At the r²SCAN level, bismuth tetroxide [C2/c, monoclinic] shows an EST(h⁺) of 0.17 eV and a depth of the hole polaron level of 0.73 eV. At the r²SCAN level, Ti8O2N3(100) surface [C2/m, monoclinic] shows a specific surface energy of 1.91 J m-2. At the r2SCAN, against HSE06's band edges level, a Cr atom occupying a Ge lattice site (Cr_Ge) in Be2SnGeP4 [I-4, tetragonal] shows an acceptor level above the VBM of 0.99 eV and a depth of the deepest CTL from the closest band edge of 0.64 eV. According to r²SCAN, HfZr3O(11-20) surface [R-3, rhombohedral] has a work function of 3.68 eV. According to r²SCAN, a neutral N vacancy in TiTaN2 [P4/mmm] (N-rich) has an E_form of 1.41 eV. At the r²SCAN level, PdSi15C16(001) surface [Cm, monoclinic] shows a specific surface energy of 2.27 J m-2. According to r²SCAN, the (311) surface of Ni2GeO4 [Fd-3m] has a specific surface energy of 1.78 J m-2. According to HSE06, Mg3O2(OH)2 [P-3m1, trigonal] has a calculated bandgap of 5.99 eV.